| Compound | Symmetry | System | Method | Mean outward relaxation of the nearest neighbours around the defect [Å] | Maximum host-atom displacement [Å] |
|---|---|---|---|---|---|
| orthorhombic intermetallic Y3Sn7 | Cmmm | neutral Sn vacancy (site 3 of 4), 30-atom supercell | r²SCAN | -0.089 | 0.357 |